Computed values

monoclinic ordered Hf$_{0.5}$Ti$_{0.5}$SSe [Pm]
functional: DFT-LDA
remark: doubtful
mean density of states in a window of roughly ±0.2 eV centred on E$_{F}$: 0.160 states/eV per atom

MoP [P-6m2], (11-20) surface, 8.0 Å film
functional: revPBE
mean density of states in a window of roughly ±0.2 eV centred on E$_{F}$: 0.907 states/eV per atom

(11$\bar{2}$0) L11 NiCu surface, 3.8 Å thick film
functional: DFT (PBE)
remark: doubtful
mean density of states in a window of roughly ±0.2 eV centred on E$_{F}$: 1.021 states/eV per atom

(0001) 4H hexagonal elemental silver surface, 11.7 Å thick film
functional: SCC-DFTB (tight binding)
mean density of states in a window of roughly ±0.2 eV centred on E$_{F}$: 0.361 states/eV per atom

tetragonal LaNi$_{2}$B$_{2}$C (lanthanum nickel borocarbide) [I4/mmm], (100) face, 3.8 Å thick film
functional: DFT (PBEsol)
mean density of states in a window of roughly ±0.2 eV centred on E$_{F}$: 0.593 states/eV per atom

AlB2-type ThAl$_{2}$
functional: LDA (VWN)
mean density of states in a window of roughly ±0.2 eV centred on E$_{F}$: 0.247 states/eV per atom
mean carrier speed at the Fermi energy: 4.054 10⁵ m/s

tetragonal ordered CuS$_{0.5}$Te$_{0.5}$ [P4mm], two-dimensional structure, 1L nanosheet
functional: r2SCAN meta-GGA
remark: doubtful
mean density of states in a window of roughly ±0.2 eV centred on E$_{F}$: 0.480 states/eV per atom

Pd [Fm-3m]
functional: DFT (PBE)
mean density of states in a window of roughly ±0.2 eV centred on E$_{F}$: 2.242 states/eV per atom
mean carrier speed at the Fermi energy: 2.797 10⁵ m/s

(111) cubic Mg$_{3}$Bi surface [Pm$\bar{3}$m], 15.8 Å thick film
functional: DFT (PBEsol)
remark: doubtful
mean density of states in a window of roughly ±0.2 eV centred on E$_{F}$: 0.463 states/eV per atom

(100) monoclinic tungsten diphosphide surface, 14.8 Å thick film
functional: RPBE
mean density of states in a window of roughly ±0.2 eV centred on E$_{F}$: 0.416 states/eV per atom

PdNiGeSi [P21/m]
functional: DFT (PBE)
mean density of states in a window of roughly ±0.2 eV centred on E$_{F}$: 0.299 states/eV per atom

monoclinic NbWSe$_{4}$ [C2/m], two-dimensional structure, 1L nanosheet
functional: r2SCAN meta-GGA
mean density of states in a window of roughly ±0.2 eV centred on E$_{F}$: 0.529 states/eV per atom

(10$\bar{1}$1) rhombohedral Ti$_{3}$O$_{2}$ surface [R$\bar{3}$c], 8.4 Å thick film
functional: DFT (PBE)
mean density of states in a window of roughly ±0.2 eV centred on E$_{F}$: 0.632 states/eV per atom

PaC$_{2}$ (protactinium dicarbide), slab cut parallel to the (001) plane, about 9 Å thick, with germanium in place of the outermost carbon
functional: DFT-LDA
remark: doubtful
mean density of states in a window of roughly ±0.2 eV centred on E$_{F}$: 0.572 states/eV per atom

NiFe, slab cut parallel to the (001) plane, ~9 Å thick ({10-10} of the parent hexagonal lattice), outermost Fe replaced by Ru
functional: DFT (PBEsol)
mean density of states in a window of roughly ±0.2 eV centred on E$_{F}$: 1.288 states/eV per atom
spin polarization near E$_{F}$: -27.58 %
maximum local spin moment: 2.631 Bohr magnetons

(110) tetragonal WMo$_{2}$ surface [I4/mmm], 11.1 Å thick film
functional: DFT (PBEsol)
mean density of states in a window of roughly ±0.2 eV centred on E$_{F}$: 0.756 states/eV per atom